First-principles data

With r²SCAN, we obtain for HoGaPO in P63/mmc (remark: 4f moments left out) a net magnetic moment μ of 0.00 μB/atom.
With r²SCAN, we obtain for LaYRu4Si4 in P4/nmm a net magnetic moment μ of 0.00 μB/atom.
With r²SCAN, we obtain for GaTaNb4O12 in Cmmm (remark: the magnetic order is undecided) a net magnetic moment μ of 0.11 μB/atom.
With r2SCAN+U+rVV10, we obtain for BiAsTe3 in C2/m a net magnetic moment μ of 0.00 μB/atom.
With r2SCAN+U, we obtain for LiMg2AlV4O8 in I-42d a net magnetic moment μ of 0.00 μB/atom.
Calculations on InSnSbTe in R3m with r2SCAN+rVV10 yield a net magnetic moment μ of 0.00 μB/atom.
Calculations on MgNb2O6 in I41/amd with HSE yield a net magnetic moment μ of 0.00 μB/atom.
With r²SCAN, we obtain for ZrW3N6 in P63/mcm a net magnetic moment μ of 0.00 μB/atom.
Calculations on MgAl2O4 in Cmcm with HSE yield a net magnetic moment μ of 0.00 μB/atom.
With r²SCAN, we obtain for BaNb6O7 in Cmmm a net magnetic moment μ of 0.00 μB/atom.
With r²SCAN, we obtain for SmTc2Ge2 in I4/mmm (remark: 4f moments left out) a net magnetic moment μ of 0.50 μB/atom.
Calculations on Li6Mo2Te3Se4 in P312 with r2SCAN+rVV10 yield a net magnetic moment μ of 0.00 μB/atom.
Calculations on Mn5Pt5Sb4 in I-4 with r²SCAN (remark: the magnetic order is undecided) yield a net magnetic moment μ of 0.00 μB/atom.
Calculations on GaAlO3 in R-3 with HSE yield a net magnetic moment μ of 0.00 μB/atom.
With r²SCAN, we obtain for Y2UZrN5H in P1 a net magnetic moment μ of 0.00 μB/atom.
Calculations on La3RuPt2In3 in P-6 with r²SCAN yield a net magnetic moment μ of 0.00 μB/atom.
With r²SCAN, we obtain for ScTaGe in P4/nmm a net magnetic moment μ of 0.19 μB/atom.
With r2SCAN+rVV10, we obtain for Sc3RhS6 in C2/c a net magnetic moment μ of 0.00 μB/atom.
Calculations on ordered LiSrSb0.75As0.25 in Pmc21 with r²SCAN yield a net magnetic moment μ of 0.00 μB/atom.
With r²SCAN, we obtain for TlGa3O6 in Pna21 a net magnetic moment μ of 0.00 μB/atom.
Calculations on Ba2C20F3 in Pmmm with r²SCAN yield a net magnetic moment μ of 0.00 μB/atom.
With r2SCAN+rVV10, we obtain for TlPa2O6 in P-3m1 a net magnetic moment μ of 0.00 μB/atom.
With r²SCAN, we obtain for ordered GaSb0.5As0.5 in Pmc21 a net magnetic moment μ of 0.00 μB/atom.
Calculations on CdZrO3 in R-3 with HSE yield a net magnetic moment μ of 0.00 μB/atom.
Calculations on Sr3C14O3 in P21 with r2SCAN+rVV10 yield a net magnetic moment μ of 0.00 μB/atom.
With r²SCAN, we obtain for KBC7 in Pm a net magnetic moment μ of 0.00 μB/atom.
With r²SCAN, we obtain for Ba3In2O6 in R-3c a net magnetic moment μ of 0.00 μB/atom.
Calculations on Ba3AgAu in Pnma with r2SCAN+rVV10 yield a net magnetic moment μ of 0.00 μB/atom.
Calculations on TiWB3 in Cmcm with r²SCAN yield a net magnetic moment μ of 0.00 μB/atom.
Calculations on K2MgSbI in P4/nmm with r²SCAN yield a net magnetic moment μ of 0.00 μB/atom.
Calculations on In2CrMo5S6 in Pm with r2SCAN+rVV10 yield a net magnetic moment μ of 0.00 μB/atom.
Calculations on Cs2Tl2Pb in C2/c with r²SCAN yield a net magnetic moment μ of 0.00 μB/atom.